When tetragonal PdNiRa2H6 (I4/mmm) is calculated with DFT (r2SCAN), the volume is 14.0 Å³ per atom. We ran PBEsol with the coupling to phonons on hexagonal Hg3AgPd2Ra3 (P-62m) and found that its Sommerfeld coefficient γ is 14.22 mJ/(mol K²). When monoclinic CsSbO2 (C2/c) is calculated with r2SCAN, averaged at 300 K, the mean hole mass is 3.42 mₑ. We ran r2SCAN+D4 on ScOCl (Pmmn) and found that its density is 2.87 g/cm³ and its energy above competing phases is 13 meV/atom. When tetragonal Tc2Zr (I4_1/amd) is calculated with DFT (r2SCAN), the density is 9.35 g/cm³, the cohesive energy is 6.40 eV/atom and the states at Fermi level is 1.162 per eV per atom. When tetragonal Mg2Sc (I4/mmm) is calculated with DFT (r2SCAN), the volume is 23.0 Å³ per atom. We ran DFT (r2SCAN) on tetragonal Bi2Rh2Cs (I4/mmm) and found that its net magnetic moment is 0.00 μB per atom. When InOOH-type scandium oxyhydroxide is calculated with r2SCAN, for one domain at 0 K, the size of the longitudinal piezoelectric coefficient d along c is 4.7 pC/N. We ran DFT (r2SCAN) on triclinic bismuth tantalate and found that its density is 9.23 g/cm³, its energy above competing phases is 9 meV/atom and its cohesive energy is 6.02 eV/atom. In experiments on BiTaO4 (phase not stated), the density is 9.149 g/cm³ (from XRD lattice parameters). We ran r2SCAN's bands fitted to HSE06's (with spin-orbit coupling) on copper(I) bromide-IV (P4/nmm) (temperature: 300, bands: hse06, carriers: holes, doping: 19) and found that its band gap of the bands used, in HSE06 with spin-orbit coupling is 2.35 eV. When LiNbO3-type lithium tantalate is calculated with DFT (r2SCAN), the bulk modulus is 133 GPa. When it is measured, the bulk modulus is 126.36 GPa (trigonal, 298 K, adiabatic, Hill average of single-crystal elastic constants). When LiMnBr4 (I-4) is calculated with r2SCAN+U, the formation energy is -1.09 eV per atom. We ran DFT (r2SCAN) on CaPt2Al2 (I4/mmm) and found that its calculated band gap is 0.00 eV. When orthorhombic Nb5TaTe4 (Cmmm) is calculated with r2SCAN+rVV10, the volume is 22.5 Å³ per atom. We ran DFT-PBE on hexagonal PtRe3 (P6_3/mmc) and found that its net magnetic moment is 0.00 μB per atom. We ran DFT (LDA) on trigonal Nb2NS2 (P-3m1) and found that its calculated band gap is 0.00 eV.